DFT results

Mg2ZnCl6 (C2/m), +2% biaxial strain in the (001) plane; PBE+D3(BJ); lattice parameter a 6.345 Å; b-axis lattice constant 10.99 Å; c-axis length 6.146 Å; mass per unit volume 2.696 g/cc; mean distance to the closest neighbouring atom 2.498 Å; min. Cl–1NN distance 2.491 Å
cubic BiAgCs2Br6; PBEsol; lattice parameter a 11.19 Å; mass per unit volume 5.038 g/cc; mean distance to the closest neighbouring atom 3.002 Å [expt.: a = 11.271 Å (double perovskite)]
Sn2WNbS8 (Cm), +3% uniaxial strain along [100]; PBE+D3(BJ); lattice parameter a 12.62 Å; b-axis lattice constant 6.825 Å; c-axis length 6.232 Å; mass per unit volume 5.124 g/cc; mean distance to the closest neighbouring atom 2.448 Å; min. W–1NN distance 2.370 Å
PtMoTe4 (P2/m); r2SCAN+rVV10; lattice parameter a 5.864 Å; b-axis lattice constant 3.769 Å; c-axis length 7.075 Å; mass per unit volume 8.515 g/cc; mean distance to the closest neighbouring atom 2.706 Å; conventional unit-cell parameter β 92.01 deg